DFT results

Formula & Case & Theory & Remark & ⁶⁷Zn quadrupole coupling constant (C_Q) [MHz] & Quadrupolar asymmetry parameter η$_Q$ \\
\hline
amorphous In-Zn oxide (In:Zn = 1:5) & Zn atom (with a share of the trapped electrons; neighbours O at 1.98, 2.06 and 2.09 Å; nearest metal Zn at 2.60 Å; 1.67 Å from the defect) at an O vacancy (charge 0; the missing O was bonded to 1 In and 3 Zn; nearest metals Zn at 1.7 Å, Zn at 1.7 Å, Zn at 1.7 Å, In at 2.5 Å and In at 3.4 Å) & LAK on r2SCAN geometries & such values missed their lab check; a learned potential made the glass & 15.5 & 0.56 \\
amorphous Ga-Zn-O with Ga:Zn = 1:5 & Zn atom (bonded to 4 O; 2.57 Å from the defect) at an O vacancy (charge +2; the missing O was bonded to 1 Ga and 3 Zn; nearest metals Ga at 2.0 Å, Zn at 2.1 Å, Zn at 2.6 Å, Zn at 2.7 Å and Ga at 3.2 Å) & r2SCAN & such values missed their lab check; a learned potential made the glass & 27.7 & 0.70 \\
amorphous In-Ga-Zn oxide (In:Ga:Zn = 2:1:3) & Zn atom (bonded to 4 O; 1.77 Å from the defect) at an O vacancy (charge +2; the missing O was bonded to 2 In and 2 Zn; nearest metals Zn at 1.8 Å, In at 2.6 Å, Zn at 2.6 Å, In at 2.7 Å and In at 3.4 Å) & r2SCAN & such values missed their lab check; a learned potential made the glass; includes a lasting rearrangement of the glass & 19.2 & 0.65 \\